compound; case; theory; remark; result
Br loss from SiBrI3* to give SiI3* and Br* on the Si-terminated (210) facet of HfSi (axis convention b < c < a); -; harmonic transition-state theory on rev-vdW-DF2; "this method missed its lab check on barriers; an adsorbate has partly split; it probably has a faster way to split; a reactant or product has no intact minimum"; log10 of the backward rate constant in s⁻¹ (300 °C, per site at unit coverages) 7.6
reaction TaCp(CO)4* → Ta(cyclo[CCHCHCHCH])(CO)4* + H* on N-terminated ε-TaN(10-11); -; harmonic transition-state theory on RPBE//rev-vdW-DF2; "an adsorbate's ring lies on the surface, and has nearly left its metal; a lower path, on which other bonds change too, may exist"; log10 of the backward rate constant in s⁻¹ (300 °C, per site at unit coverages) 0.4
loss of one O atom from adsorbed RuO(C6H6) to the Ru(10-11) surface, leaving Ru(C6H6)* and O*; -; harmonic transition-state theory on RPBE//rev-vdW-DF2; "an adsorbate's ring lies on the surface, and has nearly left its metal; close to its periodic image, so may depend on the cell's size"; log10 of the backward rate constant in s⁻¹ (300 °C, per site at unit coverages) 9.1
reaction Cu(cyclo[CH2CH2CHCHCH2CHCHCH])(hfac)* → Cu(hfac)* + cyclo[CH2CH2CHCHCH2CHCHCH]* on Al/Cu-terminated η2-CuAl(001) (axes b < c < a); hfac: hexafluoroacetylacetonate; harmonic transition-state theory on optB88-vdW//rev-vdW-DF2; "the same calculation in rev-vdW-DF2 missed its lab check on barriers; no saddle, and the path may rise further"; log10 of the backward rate constant in s⁻¹ (300 °C, per site at unit coverages) 10.1
the reaction N2H4* + F* → NH2NH* + HF* on Rh(111) precovered with 9.9 F per nm²; 1.01 nm² cell; harmonic transition-state theory on rev-vdW-DF2; "this method missed its lab check on clean surfaces' barriers; an adsorbed state may be short-lived"; log10 of the backward rate constant in s⁻¹ (300 °C, per site at unit coverages) 6.5
*AlH3Cl → *AlH2Cl + *H on the Al/Ru-terminated RuAl(110) facet; -; harmonic transition-state theory on r2SCAN+rVV10//rev-vdW-DF2; "the same calculation in rev-vdW-DF2 missed its lab check on barriers; the slab's lower magnetic state isn't used"; log10 of the backward rate constant in s⁻¹ (300 °C, per site at unit coverages) 2.7
MoBr* dissociation into Mo* and Br* on O-precovered, Si-terminated tetragonal MoSi2(112) (12.1 O/nm²); cell cross-section 1.24 nm^2; harmonic transition-state theory on RPBE//rev-vdW-DF2; "the surface itself rearranges; the layer rearranges into a higher form than its reference, and a lower one may exist; an adsorbed atom has sunk below the surface; the layer has a lower arrangement that the search missed; may include a further rebuilding of the surface"; log10 of the backward rate constant in s⁻¹ (300 °C, per site at unit coverages) 3.8
step Ti(CH3CH(CH2)O)* → Ti* + CH3CH(CH2)O* on the Si/Ti-terminated Ti5Si3(0001) surface; -; harmonic transition-state theory on r2SCAN+rVV10//rev-vdW-DF2; "the same calculation in rev-vdW-DF2 missed its lab check on barriers; run without spin, with rev-vdW-DF2's change with spin added; the program warned about an electronic state; the barrier may be too low, as DFT didn't follow the whole path"; log10 of the backward rate constant in s⁻¹ (300 °C, per site at unit coverages) 4.3
the reaction AlH2(Cp)* → AlH2* + (Cp)* on Al-terminated NiAl(100); -; harmonic transition-state theory on r2SCAN+rVV10//rev-vdW-DF2; "the same calculation in rev-vdW-DF2 missed its lab check on barriers; the barrier may be far too high, as the top wasn't joined to the reactant; no saddle, as the path falls straight to the products"; "log10 of the backward rate constant in s⁻¹ (300 °C, per site at unit coverages) 4.7; log10 of the reaction probability per collision from the gas (300 °C) 0.0"
the reaction SiCl4* → SiCl3* + Cl* on Si-terminated Mo3Si(110) precovered with 11.8 N per nm²; 1.35 nm² cell; harmonic transition-state theory on optB88-vdW//rev-vdW-DF2; "the same calculation in rev-vdW-DF2 missed its lab check on clean surfaces' barriers; the surface itself rearranges; the layer rearranges into a higher form than its reference, and a lower one may exist; the layer rearranges into a lower form than its reference; the layer has a lower arrangement that the search missed; counts from the reactant's rearranged layer; may include a further rebuilding of the surface"; log10 of the backward rate constant in s⁻¹ (300 °C, per site at unit coverages) -7.5
surface reaction CH4* → CH3* + H* on CoAl (110), Al/Co-terminated, carrying 7.7 CH3 per nm² beforehand; cell cross-section 0.91 nm^2; harmonic transition-state theory on r2SCAN+rVV10//rev-vdW-DF2; "the same calculation in rev-vdW-DF2 missed its lab check on clean surfaces' barriers; the energy of spin polarization is rev-vdW-DF2's; the program warned about an electronic state; the barrier may be too high, as the path starts above the reactants' lowest state; the slab's lower magnetic state isn't used"; log10 of the backward rate constant in s⁻¹ (300 °C, per site at unit coverages) 8.0
surface step SiI3OCH(CH2N(CH3)2)(CH3)* → dmap* + SiI3* on the Ni/Si-terminated NiSi(010) surface (axes b < a < c); dmap: 1-dimethylamino-2-propoxide; harmonic transition-state theory on optB88-vdW//rev-vdW-DF2; "the same calculation in rev-vdW-DF2 missed its lab check on barriers; an adsorbate has partly split; the path may rise further; it probably has a faster way to split; only an estimate, as no saddle converged"; log10 of the backward rate constant in s⁻¹ (300 °C, per site at unit coverages) -2.5
the reaction SiHCl3* → SiHCl2* + Cl* on Si-terminated TaSi2(10-12) precovered with 3.9 N(CH3)2 per nm²; 1.53 nm² cell; harmonic transition-state theory on RPBE//rev-vdW-DF2; "the layer rearranges into a higher form than its reference, and a lower one may exist; the barrier may be too low, as DFT didn't follow the whole path"; log10 of the backward rate constant in s⁻¹ (300 °C, per site at unit coverages) 12.0
the reaction Mo(NH3)Br3* → Mo(HBr)(NH2)Br2* on Mo/N-terminated β-Mo2N(001); -; harmonic transition-state theory on r2SCAN+rVV10//rev-vdW-DF2; "the same calculation in rev-vdW-DF2 missed its lab check on barriers; the barrier may be too low, as DFT didn't follow the whole path; the barrier may be far too high, as the path may not begin at the reactant's lowest pose"; log10 of the backward rate constant in s⁻¹ (300 °C) 7.3
reaction HBr* → Br* + H* on Si/Ti-terminated C54-TiSi2(131) (axes a < b < c); -; harmonic transition-state theory on rev-vdW-DF2; "this method missed its lab check on barriers; probably too high; no saddle, as the path falls straight to the products"; "log10 of the backward rate constant in s⁻¹ (300 °C, per site at unit coverages) -0.7; log10 of the reaction probability per collision from the gas (300 °C) 0.0"
SiH2I2* → SiHI2* + H* on δ-Ni2Si(100) (axes b < a < c), Ni termination, 22.9 Ni per nm² precoverage; cell cross-section 1.05 nm^2; harmonic transition-state theory on optB88-vdW//rev-vdW-DF2; "the same calculation in rev-vdW-DF2 missed its lab check on clean surfaces' barriers; an adsorbed state may be short-lived; the saddle is mainly another motion than the bond's breaking; further bonds break past the saddle"; log10 of the backward rate constant in s⁻¹ (300 °C, per site at unit coverages) -1.7
AlH(CH3)2_ads → AlH(CH3)_ads + CH3_ads on the Al/Rh-terminated (110) face of RhAl (areal density of preadsorbed Rh = 15.8 nm⁻²); cell cross-section 1.01 nm^2; harmonic transition-state theory on optB88-vdW//rev-vdW-DF2; "the same calculation in rev-vdW-DF2 missed its lab check on clean surfaces' barriers; a bond is so stretched that an adsorbate may be little more than its pieces; a pose with a barely broken bond is lower; an adsorbed state may be short-lived; the barrier may be far too high, as the top wasn't joined to the reactant; no saddle, as the path falls straight to the products"; log10 of the backward rate constant in s⁻¹ (300 °C, per site at unit coverages) 6.3
adsorbed cyclo[CH(SiCl)CHCHCHCH] → adsorbed cyclopentadienyl + adsorbed SiCl on ScSi(010), Sc/Si-terminated, axes c < a < b; -; harmonic transition-state theory on r2SCAN+rVV10//rev-vdW-DF2; "the same calculation in rev-vdW-DF2 missed its lab check on barriers; a bond is so stretched that an adsorbate may be little more than its pieces; the path may rise further; only an estimate, as no saddle converged"; log10 of the backward rate constant in s⁻¹ (300 °C, per site at unit coverages) -9.3
reaction W(Cp)* + O* → W(cyclo[CCHCHCHCH])* + OH* on W(110); -; harmonic transition-state theory on r2SCAN+rVV10//rev-vdW-DF2; "the same calculation in rev-vdW-DF2 missed its lab check on barriers; an adsorbate's ring lies on the surface, and has nearly left its metal"; log10 of the backward rate constant in s⁻¹ (300 °C, per site at unit coverages) 8.0
the reaction Si3H8* → SiH3SiH2* + SiH3* on Si-terminated tetragonal WSi2(112) precovered with 12.9 O per nm²; 1.24 nm² cell; harmonic transition-state theory on optB88-vdW//rev-vdW-DF2; "the same calculation in rev-vdW-DF2 missed its lab check on clean surfaces' barriers; the surface itself rearranges; the layer rearranges into a higher form than its reference, and a lower one may exist; may include a further rebuilding of the surface; a lower path may have been missed; no saddle, and the path may rise further"; "log10 of the backward rate constant in s⁻¹ (300 °C, per site at unit coverages) -15.2; log10 of the reaction probability per collision from the gas (300 °C, if the layer doesn't block it) -25.9"
AlI3* + NiCl2* → AlClI3* + NiCl* on Ni2Al3(10-11) (Al termination); -; harmonic transition-state theory on RPBE//rev-vdW-DF2; "an adsorbate has partly split; further bonds break past the saddle"; log10 of the backward rate constant in s⁻¹ (300 °C, per site at unit coverages) 4.4
surface step Mo(PF3)(ads) → Mo(ads) + PF3(ads) on Mo5Si3(110) with Si termination; -; harmonic transition-state theory on rev-vdW-DF2; this method missed its lab check on barriers; log10 of the backward rate constant in s⁻¹ (300 °C, per site at unit coverages) 5.0
the reaction Si3H8* → SiH3SiH2* + SiH3* on Si-terminated PtSi(011) (axes b < a < c) precovered with 15.8 Si per nm²; 1.58 nm² cell; harmonic transition-state theory on optB88-vdW//rev-vdW-DF2; "the same calculation in rev-vdW-DF2 missed its lab check on clean surfaces' barriers; the surface itself rearranges; the layer rearranges into a lower form than its reference; the search may have missed a lower arrangement of the layer"; log10 of the backward rate constant in s⁻¹ (300 °C, per site at unit coverages) -11.2
the reaction SiH2I2* → SiHI2* + H* on Co/Si-terminated CoSi(100) precovered with 5.1 I per nm²; 1.17 nm² cell; harmonic transition-state theory on optB88-vdW//rev-vdW-DF2; "the same calculation in rev-vdW-DF2 missed its lab check on clean surfaces' barriers; the layer rearranges into a higher form than its reference, and a lower one may exist; the search may have missed a lower arrangement of the layer"; log10 of the backward rate constant in s⁻¹ (300 °C, per site at unit coverages) 11.3
the reaction SiH2I* → SiH2* + I* on Mo(111); -; harmonic transition-state theory on r2SCAN+rVV10//rev-vdW-DF2; "the same calculation in rev-vdW-DF2 missed its lab check on barriers; no saddle, as the path falls straight to the products; a reactant or product has no intact minimum"; log10 of the backward rate constant in s⁻¹ (300 °C, per site at unit coverages) -6.3
the reaction N2O* → N2* + O* on Ir(111) precovered with 3.1 acac per nm²; 1.61 nm² cell, acac: acetylacetonate; harmonic transition-state theory on rev-vdW-DF2; "this method missed its lab check on clean surfaces' barriers; the layer rearranges into a lower form than its reference; the layer has a lower arrangement that the search missed; the search may have missed a lower arrangement of the layer"; log10 of the backward rate constant in s⁻¹ (300 °C, per site at unit coverages) 0.3
the reaction SiHCl3* → SiHCl2* + Cl* on Si-terminated NbSi2(10-12) precovered with 7.8 CH3 per nm²; 1.53 nm² cell; harmonic transition-state theory on RPBE//rev-vdW-DF2; "the surface itself rearranges; the barrier may be too high, as the path starts above the reactants' lowest state; the layer rearranges into a higher form than its reference, and a lower one may exist; may include a further rebuilding of the surface; the barrier may be too low, as DFT didn't follow the whole path"; log10 of the backward rate constant in s⁻¹ (300 °C, per site at unit coverages) -5.6
reaction hfac* → CF3CCHC(CF3)O* + O* on Al/Cu-terminated θ-CuAl2(101); hfac: hexafluoroacetylacetonate; harmonic transition-state theory on optB88-vdW//rev-vdW-DF2; "the same calculation in rev-vdW-DF2 missed its lab check on barriers; further bonds break past the saddle"; log10 of the backward rate constant in s⁻¹ (300 °C, per site at unit coverages) -4.3
CH3CH2OH + F → CH3CH2O + HF reaction with all species adsorbed on Pt(111); -; harmonic transition-state theory on optB88-vdW//rev-vdW-DF2; the same calculation in rev-vdW-DF2 missed its lab check on barriers; log10 of the backward rate constant in s⁻¹ (300 °C, per site at unit coverages) 11.4
dissociation of adsorbed Al(CH3)3 into adsorbed Al(CH3)2 and CH3 on Al-terminated Al3Ti(110) with 15.0 preadsorbed F atoms per nm²; cell cross-section 1.4 nm^2; harmonic transition-state theory on RPBE//rev-vdW-DF2; "the surface itself rearranges; the layer rearranges into a lower form than its reference; the layer has a lower arrangement that the search missed; the saddle has no imaginary mode on a rigid slab; may include a further rebuilding of the surface; the saddle is mainly another motion than the bond's breaking"; log10 of the backward rate constant in s⁻¹ (300 °C, per site at unit coverages) -8.3
reaction ZrCp2Cl2* + AlCl3* → ZrCp2Cl* + AlCl4* on Al-terminated D023-ZrAl3(110); -; harmonic transition-state theory on r2SCAN+rVV10//rev-vdW-DF2; "the same calculation in rev-vdW-DF2 missed its lab check on barriers; only an estimate, as no saddle converged; further bonds break past the saddle"; log10 of the backward rate constant in s⁻¹ (300 °C, per site at unit coverages) 8.7
SiH2I2* → SiHI2* + H* on the Si-terminated CoSi2(111) surface with 3.6 CO/nm² preadsorbed; cell cross-section 1.12 nm^2; harmonic transition-state theory on RPBE//rev-vdW-DF2; -; "log10 of the backward rate constant in s⁻¹ (300 °C, per site at unit coverages) 4.8; log10 of the reaction probability per collision from the gas (300 °C, if the layer doesn't block it) -13.2"